Calculated properties

At the DFT (LDA) level, a two-dimensional crystal of TaSe$_2$ shows a vacuum work function of 5.63 eV. At the rSCAN level, Sn2Ge2SSeTe2 (Pm) (2 + 2 superlattice) shows a calculated energy band gap of 0.41 eV.